formula & symmetry & case & method & result \\
\hline
double perovskite Ba$_2$ZnMoO$_6$ & - & temperature: 300 & r²SCAN+U & κ$_{ph}$ ∥ c (300 K, BTE, r2SCAN with Hubbard U) 4.29 W/(m K) \\
RbCuO & No. 139 & temperature: 300 & r²SCAN+U & κ$_{ph}$ ∥ c (300 K, BTE, r2SCAN with Hubbard U) 2.06 W/(m K) \\
brannerite-type CdV2O6 & C2/m & temperature: 300 & r²SCAN+U & κ$_{ph}$ ∥ c (300 K, BTE, r2SCAN with Hubbard U) 3.12 W/(m K) \\
AlWO$_4$ & No. 31 & temperature: 300 & r²SCAN+U & κ$_{ph}$ ∥ c (300 K, BTE, r2SCAN with Hubbard U) 7.87 W/(m K) \\
Ag$_2$CuCo$_3$O$_6$ & No. 164 & temperature: 300 & r²SCAN+U & κ$_{ph}$ ∥ c (300 K, BTE, r2SCAN with Hubbard U) 28.96 W/(m K) \\
LiMgVO4 & Imma & temperature: 300 & r²SCAN+U & κ$_{ph}$ ∥ c (300 K, BTE, r2SCAN with Hubbard U) 5.53 W/(m K) \\
CsNi$_2$CoO$_6$ & No. 63 & temperature: 300 & r²SCAN+U & κ$_{ph}$ ∥ c (300 K, BTE, r2SCAN with Hubbard U) 1.14 W/(m K) \\
β′-MoO3 & P21/c & temperature: 300 & r²SCAN+U & κ$_{ph}$ ∥ c (300 K, BTE, r2SCAN with Hubbard U) 3.09 W/(m K) \\
NiPtO$_4$ & No. 91 & temperature: 300, grain: 50 & r²SCAN+U & κ$_{ph}$ ∥ c (300 K, BTE, r2SCAN with Hubbard U) 52.93 W/(m K); proportion of r2SCAN+U κ$_{lat}$ remaining with grain-boundary scattering in 50 nm grains at room temperature 23 % \\
LaTiSbO6 & P312 & temperature: 300 & r²SCAN+U & κ$_{ph}$ ∥ c (300 K, BTE, r2SCAN with Hubbard U) 4.48 W/(m K) \\
potassium cuprate(III) & No. 63 & temperature: 300 & r²SCAN+U & κ$_{ph}$ ∥ c (300 K, BTE, r2SCAN with Hubbard U) 13.18 W/(m K) \\
Mo2O4(P2O7) & Pc & temperature: 300 & r²SCAN+U & κ$_{ph}$ ∥ c (300 K, BTE, r2SCAN with Hubbard U) 1.56 W/(m K) \\
CuAuO$_2$ & No. 14 & temperature: 300 & r²SCAN+U & κ$_{ph}$ ∥ c (300 K, BTE, r2SCAN with Hubbard U) 14.93 W/(m K) \\
CsCuO$_2$ & No. 63 & temperature: 300 & r²SCAN+U & κ$_{ph}$ ∥ c (300 K, BTE, r2SCAN with Hubbard U) 11.70 W/(m K) \\
Cu$_2$Be$_5$SiO$_8$ & No. 10 & temperature: 300, grain: 20 & r²SCAN+U & κ$_{ph}$ ∥ c (300 K, BTE, r2SCAN with Hubbard U) 10.97 W/(m K) \\
CuBe$_2$O$_2$F & No. 166 & temperature: 300, grain: 20 & r²SCAN+U & κ$_{ph}$ ∥ c (300 K, BTE, r2SCAN with Hubbard U) 60.40 W/(m K) \\